At the r2SCAN+U level, CaBi4Cu3O12 in Im-3 shows a Cu-projected spin moment magnitude from a calculation with spin-orbit coupling of 0.61 μB.
At the r2SCAN+rVV10 level, PuRbGeS₃ in P2₁/m shows a Pu-projected spin moment magnitude from a calculation with spin-orbit coupling of 4.51 μB and a total spin mag. moment incl. SO coupling of 4.84 μB per formula unit.
At the r2SCAN level, C14 Laves phase Os₂Gd shows a Gd-projected spin moment magnitude from a calculation with spin-orbit coupling of 7.07 μB, an Os-projected spin moment magnitude from a calculation with spin-orbit coupling of 0.24 μB and a total spin mag. moment incl. SO coupling of 6.73 μB per formula unit.
According to r2SCAN+U+rVV10, Co₂HgCsBr₈ in R3̄ has a Co-projected spin moment magnitude from a calculation with spin-orbit coupling of 2.58 μB.
At the r2SCAN+U level, ThCu₃Cs₂F₁₂ in C2 shows a Cu-projected spin moment magnitude from a calculation with spin-orbit coupling of 0.80 μB.
At the r2SCAN+rVV10 level, Tl2TaBr4Cl2 in C2/m shows a Ta-projected spin moment magnitude from a calculation with spin-orbit coupling of 0.50 μB.
At the r2SCAN level, FeCm₄OS₆ in P6₃mc shows a Fe-projected spin moment magnitude from a calculation with spin-orbit coupling of 3.37 μB, a Cm spin moment magnitude (with SOC) of 6.17 μB and a total spin mag. moment incl. SO coupling of 2.84 μB per formula unit.
At the r2SCAN+rVV10 level, CuI3 in P-1 shows a Cu-projected spin moment magnitude from a calculation with spin-orbit coupling of 0.20 μB.